crystal	symmetry	case	method	remark	formation energy [eV]
Sr<sub>3</sub>Bi<sub>2</sub>	No. 167	neutral xenon at an interstitial site, supercell of 30 atoms, under bismuth-rich conditions	r2SCAN meta-GGA	-	1.49
ordered Si<sub>0.5</sub>Ge<sub>0.1</sub>Sn<sub>0.4</sub>	No. 44	neutral vacant tin site (site 3 of 4), 30-atom cell, μ<sub>i</sub> = μ<sub>i</sub>(pure element)	DFT-LDA	doubtful: it includes the strain energy of another functional's geometry	3.45
AgAlSe<sub>2</sub>	No. 166	neutral selenium antisite on the aluminum site, 28-atom cell, μ<sub>i</sub> = μ<sub>i</sub>(pure element)	DFT-LDA	doubtful: it includes the strain energy of another functional's geometry	3.11
L10 PdCd	-	neutral vacant cadmium site, supercell of 32 atoms, under palladium-rich conditions	r2SCAN meta-GGA	-	0.89
Nb2WMoSi8	Cmm2	neutral Si vacancy (next to 1 Mo, 1 Nb, 5 Si and 3 W), 36-atom cell, from the pure elements	DFT (PBEsol)	-	3.33
La3Au2Ag3	P-62m	neutral H interstitial, 24-atom cell, from the pure elements	DFT (PBEsol)	-	-0.50
TiNbZn4	F-43m	neutral Ti-on-Nb antisite, 24-atom cell, from the pure elements	MS2	doubtful: it includes the strain energy of another functional's geometry	-0.18
Fe5GaAl2	I4/mmm	neutral Ga vacancy, 32-atom cell, from the pure elements	r2SCAN meta-GGA	doubtful: it relaxed to a cell whose proportions differ from the given one's by over 8%	2.15
InAl4As3Sb2	Cm	neutral As-on-Al antisite (next to 2 As and 2 Sb), 30-atom cell, from the pure elements	DFT (PBEsol)	-	1.64
TiVInC	P-3m1	neutral C vacancy (next to 6 V), 32-atom cell, from the pure elements	HSE06 hybrid DFT	doubtful: it includes the strain energy of another functional's geometry	2.25
Ta<sub>3</sub>V<sub>3</sub>Rh<sub>2</sub>	No. 155	neutral tantalum antisite on the rhodium site, 32-atom cell, μ<sub>i</sub> = μ<sub>i</sub>(pure element)	HSE06 hybrid DFT	doubtful: it includes the strain energy of another functional's geometry	2.03
Ca<sub>3</sub>Cu<sub>2</sub>O<sub>4</sub>Br<sub>2</sub>	No. 139	neutral vacant calcium site (8-fold site), 33-atom cell, μ<sub>i</sub> = μ<sub>i</sub>(pure element)	rVV10	-	6.68
Zr<sub>2</sub>TaC<sub>2</sub>	No. 15	neutral vacant zirconium site (site 2 of 2), 30-atom cell, μ<sub>i</sub> = μ<sub>i</sub>(pure element)	HSE06 hybrid DFT	doubtful: it includes the strain energy of another functional's geometry	5.88
Cd<sub>7</sub>Se<sub>6</sub>Te	No. 160	neutral vacant selenium site (site 6 of 6), 42-atom cell, μ<sub>i</sub> = μ<sub>i</sub>(pure element)	r2SCAN meta-GGA	-	3.09
FeCo<sub>2</sub>PdNi<sub>4</sub>	No. 115	neutral nickel antisite on the iron site, 32-atom cell, μ<sub>i</sub> = μ<sub>i</sub>(pure element)	SevenNet-l3i5 (machine-learned potential)	-	0.29
Zr<sub>5</sub>BN<sub>4</sub>	No. 87	neutral vacant zirconium site (next to 1 B and 5 N), 30-atom cell, μ<sub>i</sub> = μ<sub>i</sub>(pure element)	r2SCAN meta-GGA	-	4.32
ZrPtSe<sub>2</sub>Te<sub>2</sub>	No. 164	neutral tellurium interstitial, 24-atom cell, μ<sub>i</sub> = μ<sub>i</sub>(pure element)	r²SCAN-L	doubtful: it includes the strain energy of another functional's geometry	2.86
Ta<sub>4</sub>MoCr	No. 123	neutral tantalum antisite on the chromium site, 24-atom cell, μ<sub>i</sub> = μ<sub>i</sub>(pure element)	HSE06 hybrid DFT	doubtful: it includes the strain energy of another functional's geometry	-0.32
ZrTi<sub>3</sub>NbN<sub>5</sub>	No. 160	neutral zirconium antisite on the titanium site (site 1 of 3), 40-atom cell, μ<sub>i</sub> = μ<sub>i</sub>(pure element)	HSE06 hybrid DFT	doubtful: it includes the strain energy of another functional's geometry	-0.14
MgTaPd<sub>6</sub>	No. 123	neutral vacant palladium site (next to 4 Mg and 8 Pd), 32-atom cell, μ<sub>i</sub> = μ<sub>i</sub>(pure element)	r2SCAN meta-GGA	-	1.74
ScHfAg<sub>4</sub>	No. 123	neutral vacant scandium site, 24-atom cell, μ<sub>i</sub> = μ<sub>i</sub>(pure element)	rMS-RPBEl	-	2.79
ScZn3AlO6	R3m	neutral O vacancy (site 2 of 6), 33-atom cell, from the pure elements	SevenNet-0 (machine-learned potential)	-	4.50
Pd<sub>5</sub>CuGa<sub>6</sub>	No. 12	neutral copper antisite on the palladium site (site 3 of 3), 36-atom cell, μ<sub>i</sub> = μ<sub>i</sub>(pure element)	SevenNet-0 (machine-learned potential)	doubtful: it relaxed to a cell whose proportions differ from the given one's by over 8%	1.04
ordered WS<sub>0.5</sub>Se<sub>0.5</sub>Te	No. 156	neutral vacant sulfur site, 24-atom cell, μ<sub>i</sub> = μ<sub>i</sub>(pure element)	r2SCAN meta-GGA	doubtful: it includes the strain energy of another functional's geometry	3.97